Computed values

formula; symmetry; case; theory; calculated bandgap [eV]
SnHgAg2S3Te; Cm, monoclinic; (010) surface plane, t_film = 8.2 Å; HSE06; 2.15